Simulation summary

## In2AlSe3, two-dimensional crystal
PBE+D3 results
remark: doubtful: it includes the strain energy of another functional's geometry
formation enthalpy: -0.55 eV/atom

## MnP-type nickel germanide(001) surface, 5.7 Å thick layer
LDA results
work function Φ: 4.45 eV